Calculations on LaAgSeS (P3m1) with r2SCAN yield an average volume per atom of 27 A^3/atom.

With PBEsol, we obtain for TiNiSi4 (R-3m) a formation energy of -0.4 eV/atom.

With SevenNet-0 (machine-learned potential), we obtain for BaScGeF (P4/nmm) a bulk modulus B0 of 57 GPa.

With SevenNet-0 (machine-learned potential), we obtain for Ca₂Mg₃La (P4/mmm) an average volume per atom of 31 A^3/atom.

Calculations on W₂Ru₅Cu (Amm2) with r2SCAN yield an average volume per atom of 14 A^3/atom.

Calculations on TiNbN2 (Pmma) with r2SCAN yield an average DOS within approximately ±0.2 eV of the Fermi level of 0.470 states/eV per atom.

With HSE06, we obtain for Ta3MoAl2C2 (P3m1) an average DOS within approximately ±0.2 eV of the Fermi level of 0.289 states/eV per atom.

Calculations on ordered K₀.₅Na₀.₅PbBr₃ (R3) (under uniaxial strain of +1.6% in the [11̄00] direction) with LC-ωPBE yield a computed direct band gap of 7.982 eV.